DFT results

* (331) IrPd6Au2Zn9 surface (Cmmm, no. 65): the study of adsorption in HSE06+D4 (starting from r2SCAN's structures) energy change on hydrogen adsorption using the HSE06 hybrid functional with Grimme's D4 dispersion -0.96 eV, energy change on sulfur adsorption using the HSE06 hybrid functional with Grimme's D4 dispersion -1.50 eV, E_ads(H) − E_ads(S) (HSE06+D4) 0.54 eV